At the DD-r²SCAN level, manganese incorporated on the gallium sublattice in Ga1 In1 O4 Zn1 in P2/m (ordered-cation model, N↑ − N↓ equivalent to 3 μB at q = +1 and 4 μB at q = 0) shows an ε(1+/0) − Ev of 1.37 eV and an Ec − ε(1+/0) of 2.71 eV.